Simulation summary

Within r²SCAN+U+rVV10, monoclinic Cl5 Cu6 O8 Pb1 Se2 (space group No. 12) is found to have a max. atomic-sphere spin moment m_s of 0.69 μB and an altermagnetic stabilisation energy, min E_other − min E_AM of -6.2 meV per magnetic atom. Within r²SCAN+U+rVV10, monoclinic Br6 Cu2 Sb1 (space group No. 12) is found to have a net magnetic moment μ of 0.1 μB per atom. Within r²SCAN+U, RbCrMo2O8 (space group P-3) is found to have a m_h* (ab plane) of 3.2 mₑ. Within r2SCAN, cubic Cr1 Pd3 S4 (space group No. 215) is found to have an elastic shear modulus of 9.7 GPa, a modulus of elasticity of 27.4 GPa, a Poisson's coefficient ν of 0.41, a crystallographic density D_x of 4.73 g cm⁻³, a bulk modulus under hydrostatic loading of 53.5 GPa and a universal anisotropy index (5G_V/G_R + K_V/K_R − 6) of 6.9.